Computed values

Calculations on the reaction Sc(Me-amd)Cp2(g) + 4 SiH2I2(g) → ScSi(s) + 3 SiI2(g) + 6 C2H2(g) + 2 HCN(g) + 13/2 H2(g) + 2 I(g) (Me-amd: N,N'-dimethylacetamidinate) with rev-vdW-DF2 (remark: this method missed its lab check, putting depositions too far uphill) yield an electronic energy of reaction of 26.40 eV, a Gibbs free energy of reaction at 200 °C and 1 bar partial pressure of each gas of 15.11 eV, a Gibbs free energy of reaction at 300 °C and 1 bar partial pressure of each gas of 13.07 eV and a Gibbs free energy of reaction at 400 °C and 1 bar partial pressure of each gas of 11.01 eV.

Calculations on the reaction W(C6H6)2(g) + 3 N2H4(g) → W(s) + C6H6(g) + 6 HCN(g) + 6 H2(g) with r²SCAN+rVV10//rev-vdW-DF2 (remark: this method missed its lab check, putting depositions too far uphill) yield an electronic energy of reaction of 5.52 eV, a Gibbs free energy of reaction at 200 °C and 1 bar partial pressure of each gas of -2.40 eV, a Gibbs free energy of reaction at 300 °C and 1 bar partial pressure of each gas of -3.70 eV and a Gibbs free energy of reaction at 400 °C and 1 bar partial pressure of each gas of -5.01 eV.

With r²SCAN+rVV10//rev-vdW-DF2, we obtain for the reaction Ru(EtCp)(dmpd)(g) + 9 CH3OH(g) → Ru(s) + 9 CO(g) + 14 CH4(g) (dmpd: 2,4-dimethylpentadienyl) (remark: this method missed its lab check, putting depositions too far uphill) an electronic energy of reaction of 0.34 eV, a Gibbs free energy of reaction at 200 °C and 1 bar partial pressure of each gas of -9.75 eV, a Gibbs free energy of reaction at 300 °C and 1 bar partial pressure of each gas of -11.56 eV and a Gibbs free energy of reaction at 400 °C and 1 bar partial pressure of each gas of -13.34 eV.

Calculations on the reaction Hf(N(CH3)2)4(g) + SiH3N(CH3)2(g) → HfSi(s) + HN(CH3)2(g) + 4 CH3NCH2(g) + 3 H2(g) with optB88-vdW//rev-vdW-DF2 (remark: this method missed its lab check, putting depositions too far uphill) yield an electronic energy of reaction of 5.48 eV, a Gibbs free energy of reaction at 200 °C and 1 bar partial pressure of each gas of 1.02 eV, a Gibbs free energy of reaction at 300 °C and 1 bar partial pressure of each gas of 0.22 eV and a Gibbs free energy of reaction at 400 °C and 1 bar partial pressure of each gas of -0.58 eV.

With rev-vdW-DF2, we obtain for the reaction Mo(PhMe)2(g) + 20/3 (CH3)2NNH2(g) → Mo(s) + 20/3 CH3NCH2(g) + 20/3 HCN(g) + 22/3 CH4(g) (remark: this method missed its lab check, putting depositions too far uphill) an electronic energy of reaction of 4.38 eV, a Gibbs free energy of reaction at 200 °C and 1 bar partial pressure of each gas of -7.25 eV, a Gibbs free energy of reaction at 300 °C and 1 bar partial pressure of each gas of -9.36 eV and a Gibbs free energy of reaction at 400 °C and 1 bar partial pressure of each gas of -11.46 eV.

With r²SCAN+rVV10//rev-vdW-DF2, we obtain for the deposition of solid Rh from one Rh(CH2CHCH2)3(g) and 17/2 O3(g), releasing 9 CO2(g) and 15/2 H2O(g) (remark: this method missed its lab check, putting depositions too far uphill) an electronic energy of reaction of -69.25 eV, a Gibbs free energy of reaction at 200 °C and 1 bar partial pressure of each gas of -73.45 eV, a Gibbs free energy of reaction at 300 °C and 1 bar partial pressure of each gas of -74.41 eV and a Gibbs free energy of reaction at 400 °C and 1 bar partial pressure of each gas of -75.35 eV.

Calculations on the reaction Cu(hfac)2(g) + N2H4(g) → Cu(s) + 2 Hhfac(g) + NHNH(g) (Hhfac: hexafluoroacetylacetone (enol), hfac: hexafluoroacetylacetonate) with r²SCAN+rVV10//rev-vdW-DF2 (remark: this method missed its lab check, putting depositions too far uphill) yield an electronic energy of reaction of 0.74 eV, a Gibbs free energy of reaction at 200 °C and 1 bar partial pressure of each gas of -0.29 eV, a Gibbs free energy of reaction at 300 °C and 1 bar partial pressure of each gas of -0.48 eV and a Gibbs free energy of reaction at 400 °C and 1 bar partial pressure of each gas of -0.66 eV.

Calculations on the reaction MoH2Cp2(g) + 3 SiH3Cl(g) → MoSi2(s) + cyclo[CH(SiCl3)CHCHCHCH](g) + CpH(g) + 5 H2(g) with optB88-vdW//rev-vdW-DF2 (remark: this method missed its lab check, putting depositions too far uphill) yield an electronic energy of reaction of -1.51 eV, a Gibbs free energy of reaction at 200 °C and 1 bar partial pressure of each gas of -3.13 eV, a Gibbs free energy of reaction at 300 °C and 1 bar partial pressure of each gas of -3.44 eV and a Gibbs free energy of reaction at 400 °C and 1 bar partial pressure of each gas of -3.76 eV.

Calculations on the reaction Ti(CH3)Cl3(g) + 4 SiH2Cl2(g) → TiSi2(s) + 2 SiCl2(g) + CH4(g) + 7 HCl(g) with r²SCAN+rVV10//rev-vdW-DF2 (remark: this method missed its lab check, putting depositions too far uphill) yield an electronic energy of reaction of 7.95 eV, a Gibbs free energy of reaction at 200 °C and 1 bar partial pressure of each gas of 4.86 eV, a Gibbs free energy of reaction at 300 °C and 1 bar partial pressure of each gas of 4.25 eV and a Gibbs free energy of reaction at 400 °C and 1 bar partial pressure of each gas of 3.64 eV.